Q: What does r²SCAN+rVV10 give for monoclinic HfTa₂Te₆ (C2/m)?
A: The bulk elastic modulus is 31 GPa.

Q: What does r²SCAN give for ScZr4Ru5 (P4/mmm)?
A: The bulk elastic modulus is 182 GPa.

Q: What does r²SCAN give for tetragonal TbNi₂P₂ (I4/mmm)?
A: The bulk elastic modulus is 158 GPa.

Task: estimate the r²SCAN result for rhombohedral Sc₆O₂N (R3̄).
Answer: bulk elastic modulus 108 GPa

Task: estimate the r²SCAN result for triclinic Sr₃RuO₆ (P1).
Answer: bulk elastic modulus 102 GPa

Q: What does r²SCAN give for Sc2Fe2Si2C (C2/m)?
A: The bulk elastic modulus is 152 GPa.

Task: estimate the r²SCAN result for orthorhombic Hf₂TiNi₄Ge₄ (Immm).
Answer: bulk elastic modulus 171 GPa

Task: estimate the r²SCAN result for Ti4SnC3 (P63/mmc).
Answer: bulk elastic modulus 186 GPa

Task: estimate the r²SCAN result for CoNi (R-3m).
Answer: bulk elastic modulus 224 GPa

Q: What does r²SCAN give for rhombohedral MgPt₄Ga₂Al (R3̄m)?
A: The bulk elastic modulus is 148 GPa.

Q: What does r²SCAN+rVV10 give for Sr6N3I2Cl (P-3m1)?
A: The bulk elastic modulus is 51 GPa.

Q: What does r²SCAN give for tetragonal La₂Pt₄Si₃Sb (P4̄m2)?
A: The bulk elastic modulus is 141 GPa.

Q: What does r²SCAN give for hexagonal BaNiCuSi (P6̄m2)?
A: The bulk elastic modulus is 73 GPa.

Task: estimate the r²SCAN result for tetragonal TaRhGa₂ (P4/mmm).
Answer: bulk elastic modulus 191 GPa

Q: What does r²SCAN+rVV10 give for monoclinic Rb₂YBiSe₄ (P2/m)?
A: The bulk elastic modulus is 40 GPa.

Q: What does r²SCAN give for monoclinic sodium aluminium diphosphate (P2₁/c)?
A: The bulk elastic modulus is 98 GPa.

Q: What does r²SCAN give for tetragonal TiVPt₆ (P4/mmm)?
A: The bulk elastic modulus is 253 GPa.

Q: What does r²SCAN give for monoclinic Zr₆NbRh₂ (C2/m)?
A: The bulk elastic modulus is 119 GPa.

Q: What does r²SCAN give for hexagonal Ba₅Ga₅Sb (P6̄m2)?
A: The bulk elastic modulus is 33 GPa.

Q: What does r²SCAN give for HoIn3 (Pm-3m)?
A: The bulk elastic modulus is 62 GPa.

Q: What does r²SCAN give for cubic Pd₃In₇ (Im3̄m)?
A: The bulk elastic modulus is 86 GPa.

Q: What does r²SCAN give for monoclinic Ta₆W₂Mo (C2/m)?
A: The bulk elastic modulus is 231 GPa.

Task: estimate the r²SCAN result for ScTaPd6 (P4/mmm).
Answer: bulk elastic modulus 191 GPa

Q: What does r²SCAN give for tetragonal CaIr₄P₃ (P4/mmm)?
A: The bulk elastic modulus is 178 GPa.

Task: estimate the r²SCAN+U result for monoclinic NH₅VSe₂O₇ (P2₁/m).
Answer: bulk elastic modulus 39 GPa

Q: What does r²SCAN give for orthorhombic Ru₂AuAl₃ (Cmmm)?
A: The bulk elastic modulus is 199 GPa.

Task: estimate the r²SCAN result for rhombohedral Ca₂Pd₃Cu (R3̄m).
Answer: bulk elastic modulus 98 GPa

Task: estimate the r²SCAN result for monoclinic Sr₂Cu₃Ga₂ (C2/m).
Answer: bulk elastic modulus 55 GPa

Q: What does r²SCAN give for tetragonal NpOSe (P4/nmm)?
A: The bulk elastic modulus is 115 GPa.

Q: What does r²SCAN+rVV10 give for YMgSb (I4/mmm)?
A: The bulk elastic modulus is 67 GPa.

Q: What does r²SCAN give for Sm3InN (Pm-3m)?
A: The bulk elastic modulus is 86 GPa.

Q: What does r²SCAN+rVV10 give for In2ThBr6 (C2/c)?
A: The bulk elastic modulus is 21 GPa.